antiperovskite Sr3SnO ((001) biaxial strain, ε = -3%) was studied in TPSS, where its atomic volume equals 26.4 A^3/atom.
ordered PuIn0.5Ga0.5 [P4/mmm] was studied in DFT (PBEsol), where its elastic stiffness constant C33 equals 135.7 GPa, its elastic stiffness constant C44 equals 71.96 GPa, its maximum spin magnetic moment on a single atom equals 5.061 μB, its Hill-averaged Poisson ratio equals 0.261, its aggregate compressional wave velocity V_P equals 3.051 km s⁻¹ and its transverse wave speed c_T in a polycrystalline solid equals 1.736 km s⁻¹.
Na3VTe4 [P-43m] was studied in PET-OMAD-S (machine-learned potential), where its softest optical mode frequency at q = 0 (negative if unstable) equals 15.17 1/cm.
Within DFT (PBEsol), Gd3S2F4 [I4/mmm] (+3% strain applied along the [001] axis) is found to have a mean transverse normal strain of -0.762 %.
Within rVV10, Na2OsCl6 [R-3] ((0001) biaxial strain, ε = -1%) is found to have an atomic volume of 23.2 A^3/atom.
Within N12, YZnAl [Imm2] is found to have an atomic volume of 20.1 A^3/atom.
Within optB88-vdW, TaMoSi2C4 [P3m1] (P3m1 order with 10% unlike pairs) (remark: doubtful: it includes the strain energy of another functional's geometry) is found to have a heat of formation of 0.06 eV per atom.
Within DFT (PBEsol), MnCu3Zn4 [P4/mmm] (+1.5% equibiaxial strain in (100), other strain components zero) is found to have a density of states N(E) averaged over approximately E_F ± 0.2 eV of 0.357 states/eV per atom, a spin polarization near the Fermi level of -20.11 %, a maximum spin magnetic moment on a single atom of 2.735 μB, a total energy per atom referenced to zero strain of 4.711 meV atom⁻¹ and an average in-plane stress (tensile positive) of 4.151 GPa.
Within DD-r2SCANH, C2H9N4O4As [Cc] (at 1.5 GPa) is found to have a computed E_g (direct) of 8.430 eV.
Within DFT (r2SCAN), UNi2In [Fm-3m] (remark: without LO-TO splitting) is found to have a highest-frequency Γ mode without LO–TO splitting of 160 1/cm.
TiFeAs [P-62m] was studied in hybrid DFT (HSE06), where its atomic volume equals 13.0 A^3/atom.
Within hybrid DFT (HSE06), Mg2CdO3 [P2/m] is found to have a computed E_g (direct) of 3.204 eV and a 50th-percentile optical transition energy of 11.00 eV.